Within r2SCAN+rVV10, the etch step ClF3(g) → ClF2 (near the surface, with no covalent bond to it) + F (on 1 B), where the ClF2 is held as an anion (ClF3 breaking its Cl-F bond) on monolayer h-BN (cell area 1.35 nm²) is found to have a scissile F–Cl bond length in the transition structure of 2.10 Å and a lower limit for the imaginary reaction-coordinate frequency of the activated complex of 252 cm-1.